Compound	Space group	System	Method	Remark	Relative energy vs. the P63/mmc polymorph [meV per atom]
rock-salt boron nitride	-	-	PET-MAD-S 1.6 (machine-learned potential)	doubtful: it includes the strain energy of another functional's geometry	1919
C (carbon)	#166	R-3m starting geometry (form 1)	GFN1-xTB (tight binding)	-	1.42
WC-type niobium(III) nitride	-	-	SevenNet-l3i5 (machine-learned potential)	-	-40.31
BaCu	#221	-	DFT (LDA)	doubtful: it includes the strain energy of another functional's geometry	163.8
CuSe	F-43m	-	r2SCAN+D4	doubtful: it includes the strain energy of another functional's geometry	-1.14
SrO (strontium monoxide)	#129	-	MACE-MPA-0 (machine-learned potential)	-	221.0
AgLi3	#225	-	SevenNet-l3i5 (machine-learned potential)	-	-12.76
TiP (titanium(III) phosphide)	#225	initially in the B1 phase	LDA (VWN)	doubtful: it includes the strain energy of another functional's geometry	-45.21
Cs2Te (dicesium telluride)	#225	-	DFT (LDA)	-	20.85
NaS (disodium disulfide)	#221	-	TPSS	doubtful: it includes the strain energy of another functional's geometry	363.6
HfN (hafnium(III) nitride)	#186	-	r2SCAN+rVV10	doubtful: it includes the strain energy of another functional's geometry	492.8
cubic strontium titanium trioxide	#221	-	revTPSS	-	-47.36
2H-germanium carbide	-	input structure: wurtzite (B4)	PBE+D3(BJ)	-	-507.5
TiZn2	#227	relaxed from the R32 structure	DFT (PBE)	doubtful: it includes the strain energy of another functional's geometry	-25.22
cubic BaTiO3	Pm-3m	-	DFT (PBEsol)	-	-9.80
MnZn3	#166	-	DFT (LDA)	not the ground state; doubtful	115.8